[rev-vdW-DF2] cubic MgAg2Al (Fm-3m, cubic), (1 1 0) face, 9.2 Å film: density of states within about 0.2 eV of the Fermi energy = 0.347 states/eV per atom